Calculated properties

With PBEsol, we obtain for AlN4Sc2Y (space group R-3m, rhombohedral) (-1.6% biaxial strain in the (10-10) plane) a lowest optical phonon at the zone centre (negative if imaginary) of 142.8 cm⁻¹.